Simulation summary

[r²SCAN] HfZrOs4Si2 [P4/mmm]: density = 15.10 g cm⁻³, crystal binding energy relative to isolated atoms = 7.22 eV per atom
[r²SCAN] Be8Hf9N18 [Cm]: density = 8.32 g cm⁻³, energy above the lowest-energy combination of other phases = 246 meV atom⁻¹, crystal binding energy relative to isolated atoms = 6.31 eV per atom, density of states at the Fermi level = 0.24 per eV per atom
[r²SCAN] Zr3Au2N2 [R-3m]: density = 10.57 g cm⁻³, energy above the lowest-energy combination of other phases = 132 meV atom⁻¹, crystal binding energy relative to isolated atoms = 6.04 eV per atom, density of states at the Fermi level = 0.30 per eV per atom
[r²SCAN] Li10Sr5Ge4SiO20 [C2]: density = 4.03 g cm⁻³, energy above the lowest-energy combination of other phases = 3 meV atom⁻¹, crystal binding energy relative to isolated atoms = 5.07 eV per atom
[GGA-PBEsol] Au2Al3Pb [P-3m1]: density = 9.17 g cm⁻³, energy above the lowest-energy combination of other phases = 45 meV atom⁻¹, density of states at the Fermi level = 0.34 per eV per atom
[r²SCAN] Cr3N4 [P-6m2]: density = 6.16 g cm⁻³, energy above the lowest-energy combination of other phases = 313 meV atom⁻¹, crystal binding energy relative to isolated atoms = 4.66 eV per atom, density of states at the Fermi level = 0.11 per eV per atom
[r²SCAN] LaCu3Al2 [Cmmm]: density = 6.30 g cm⁻³, energy above the lowest-energy combination of other phases = -6 meV atom⁻¹, crystal binding energy relative to isolated atoms = 4.20 eV per atom, density of states at the Fermi level = 0.42 per eV per atom
[r²SCAN] Ruddlesden–Popper Ba3Sn2O7: density = 6.81 g cm⁻³, crystal binding energy relative to isolated atoms = 5.26 eV per atom
[r²SCAN] ThZr2O6 [C2/m]: density = 6.40 g cm⁻³, energy above the lowest-energy combination of other phases = 72 meV atom⁻¹, crystal binding energy relative to isolated atoms = 7.64 eV per atom
[r²SCAN+rVV10] InGeSe3 [P-31m]: density = 5.49 g cm⁻³, energy above the lowest-energy combination of other phases = -42 meV atom⁻¹, crystal binding energy relative to isolated atoms = 3.47 eV per atom
[r²SCAN] Al2TaVN4 [Pmmn]: density = 7.98 g cm⁻³, energy above the lowest-energy combination of other phases = 117 meV atom⁻¹, crystal binding energy relative to isolated atoms = 6.25 eV per atom
[r²SCAN] CsZr18Se4S12 [Cmm2]: density = 5.67 g cm⁻³, energy above the lowest-energy combination of other phases = 17 meV atom⁻¹, crystal binding energy relative to isolated atoms = 5.88 eV per atom, density of states at the Fermi level = 0.21 per eV per atom
[r²SCAN] NaBaZrTaO6 [P4/nmm]: density = 6.42 g cm⁻³, energy above the lowest-energy combination of other phases = 12 meV atom⁻¹, crystal binding energy relative to isolated atoms = 6.62 eV per atom
[r²SCAN+rVV10] MgZnI4 [Pnma]: density = 4.60 g cm⁻³, energy above the lowest-energy combination of other phases = 38 meV atom⁻¹, crystal binding energy relative to isolated atoms = 2.44 eV per atom
[r²SCAN] Nb4MoGe5Sb5 [P4/nmm]: density = 8.40 g cm⁻³, energy above the lowest-energy combination of other phases = 25 meV atom⁻¹, crystal binding energy relative to isolated atoms = 4.52 eV per atom, density of states at the Fermi level = 0.26 per eV per atom
[r²SCAN] Zr11WC12 [C2/m]: density = 7.22 g cm⁻³, energy above the lowest-energy combination of other phases = 13 meV atom⁻¹, crystal binding energy relative to isolated atoms = 7.67 eV per atom, density of states at the Fermi level = 0.20 per eV per atom
[r²SCAN+D4] B3C26N3 [R3m]: density = 2.27 g cm⁻³, energy above the lowest-energy combination of other phases = 113 meV atom⁻¹
[r²SCAN+rVV10] TlAlCl6 [P21212]: density = 3.17 g cm⁻³, crystal binding energy relative to isolated atoms = 3.08 eV per atom
[r²SCAN+rVV10] AgInTe2 [I-42d]: density = 5.92 g cm⁻³, energy above the lowest-energy combination of other phases = -26 meV atom⁻¹, crystal binding energy relative to isolated atoms = 3.01 eV per atom [measured: density = 6.12 g/cm³ (chalcopyrite, X-ray), cohesive energy = 2.68 eV per atom (heat of atomization)]
[r²SCAN] RbAg2VSe3S [C2]: density = 4.69 g cm⁻³, energy above the lowest-energy combination of other phases = 38 meV atom⁻¹, crystal binding energy relative to isolated atoms = 3.43 eV per atom
[r²SCAN] Heusler Co2FeGe [Fm-3m]: density = 8.82 g cm⁻³, energy above the lowest-energy combination of other phases = -23 meV atom⁻¹, crystal binding energy relative to isolated atoms = 4.70 eV per atom, density of states at the Fermi level = 0.15 per eV per atom
[r²SCAN] Li7AlNb2O10 [P1]: density = 3.89 g cm⁻³, energy above the lowest-energy combination of other phases = 43 meV atom⁻¹, crystal binding energy relative to isolated atoms = 5.45 eV per atom
[r²SCAN+rVV10] Sc2S3 [Cm]: density = 2.94 g cm⁻³, energy above the lowest-energy combination of other phases = 45 meV atom⁻¹, crystal binding energy relative to isolated atoms = 5.70 eV per atom [measured: Sc2S3 (Fddd): cohesive energy = 5.71 eV per atom (heats of formation); Sc2S3 (Sc2S3 type, orthorhombic, Fddd): density = 2.89 g/cm³ (298 K)]
[r²SCAN+U+rVV10] La2Cu2O5 [Cmcm]: density = 6.86 g cm⁻³, energy above the lowest-energy combination of other phases = 72 meV atom⁻¹
[r²SCAN+rVV10] Na3Al2H6F3 [P63/m]: density = 1.32 g cm⁻³, energy above the lowest-energy combination of other phases = 126 meV atom⁻¹, crystal binding energy relative to isolated atoms = 3.21 eV per atom
[r²SCAN+rVV10] TlSbO2 [Pbcm]: density = 7.20 g cm⁻³, energy above the lowest-energy combination of other phases = 86 meV atom⁻¹, crystal binding energy relative to isolated atoms = 3.85 eV per atom
[r²SCAN+rVV10] BaHfN2 [P21/c]: density = 7.09 g cm⁻³, energy above the lowest-energy combination of other phases = 133 meV atom⁻¹, crystal binding energy relative to isolated atoms = 6.13 eV per atom
[r²SCAN] monoclinic TlGaS2 [C2/c]: density = 5.57 g cm⁻³, energy above the lowest-energy combination of other phases = -45 meV atom⁻¹, crystal binding energy relative to isolated atoms = 3.48 eV per atom [measured: density = 5.72 g/cm³ (single crystal, 293 K)]
[r²SCAN+rVV10] Mg30SnTe32 [P-43m]: density = 3.86 g cm⁻³, energy above the lowest-energy combination of other phases = 35 meV atom⁻¹, crystal binding energy relative to isolated atoms = 3.15 eV per atom
[r²SCAN] CaHo4N4 [P2/m]: density = 8.51 g cm⁻³, energy above the lowest-energy combination of other phases = 113 meV atom⁻¹, density of states at the Fermi level = 0.17 per eV per atom
[r²SCAN] LuAl4 [Imma]: density = 5.23 g cm⁻³, energy above the lowest-energy combination of other phases = 34 meV atom⁻¹, crystal binding energy relative to isolated atoms = 4.06 eV per atom, density of states at the Fermi level = 0.26 per eV per atom
[r²SCAN+U] KLiNi6Sb2O12 [C2/m]: density = 5.17 g cm⁻³, energy above the lowest-energy combination of other phases = 42 meV atom⁻¹